Calculated properties

crystal; symmetry; functional; V/N [Å³/atom]
Sr2AgAuO4; C2/m; vdW-DF; 16.8
MnCN2; P-6m2; GGA-PBEsol; 11.0